Compound & System & Functional & Remark & Result \\
\hline
4H-SiC(0001), with one H on each top Si atom, after replacing 12.2 H per nm² by F & removal of one surface atom as SiF4(g), 0.98 nm² slab cell & r2SCAN+rVV10 & not checked against measurements; a rebuilt layer, which a real surface needn't reach; an upper bound; on the hexagonally stacked one of this polytype's two terraces & energy of removal at the most favourable site found, using surface ligands where any are needed 9.41 eV \\
Nb adatom on suspended graphene with a double vacancy in which 4 of the edge carbons are substituted by N & - & RPBE on r2SCAN+rVV10 geometries & not checked against measurements; leaving the opening costs more & activation energy for penetration of the sheet from the site where it lands 0.92 eV \\
amorphous Ga-Zn oxide (Ga:Zn = 2:1) & Ga atom (bonded to 5 O; 3.54 Å from the defect) at an O vacancy holding one H (charge -1; as H on metal; the missing O was bonded to 2 Ga and 1 Zn; nearest metals Ga at 1.3 Å, Ga at 2.0 Å, Zn at 2.1 Å, Ga at 3.1 Å and Ga at 3.3 Å) & HSE06 on r2SCAN geometries & such values missed their lab check; a learned potential made the glass; metals trap two of the electrons, and in HSE06 such forms are almost never as stable as charge +1 & nuclear quadrupole coupling constant C_Q of ⁷¹Ga -6.5 MHz \\
gaseous Ru(allyl) & name: (allyl)ruthenium & ωB97X-D3(BJ) & - & shortest center-to-ligand Ru-C distance 2.021 angstrom; center-to-ligand d$_{max}$(Ru–C) 2.069 angstrom \\
monoclinic zirconium oxide & Ir atom occupying a Zr lattice site, lowest formation energy configuration for each q & DD-r2SCAN & the supercell may bias an open shell's anisotropy; not checked against measurements & P$_{min}$ (q = 0), lowest principal value of the elastic dipole tensor P$_{ij}$ (P > 0 for expansion) -10.0 eV; intermediate principal elastic dipole component, charge 0 (sign convention: positive = expansive) -1.3 eV; largest principal value of the elastic dipole tensor in charge state 0 (positive for lattice expansion) 1.9 eV \\
isolated neutral C–Kr diatomic system & lowest state found, impact parameter b = 0, vs. E$_{cm}$ & scalar-relativistic Hartree-Fock & not checked against measurements & turning-point distance for a collision energy of 1000 eV 0.3867 angstrom; turning-point distance for a collision energy of 3000 eV 0.238 angstrom \\
the gas-phase silylation Mo(CH2CHCH2)Cp(CO)2 + SiH4 → Mo(CH2CHCH2)(SiH3)(CO)2 + CpH & - & transition-state theory with Eckart tunneling on ωB97M-V//ωB97X-D3(BJ) & not checked against measurements & log10 of the fraction of collisions leading to reaction at 100 °C (high-pressure limit) -37.5; log10 of the fraction of collisions leading to reaction at 200 °C (high-pressure limit) -30.4; log10 of the fraction of collisions leading to reaction at 300 °C (high-pressure limit) -25.7; log10 of the fraction of collisions leading to reaction at 400 °C (high-pressure limit) -22.4 \\
grain-boundary Zn in bcc Mo, S3 (111)[1$\bar{1}$0] symmetric tilt boundary & one solute per 0.69 nm² of boundary area & r2SCAN & not checked against measurements & solute segregation energy at the fracture surface, lowest-energy site of both surfaces, relative to a substitutional site in bulk Mo (negative means attraction to the surface) -1.39 eV \\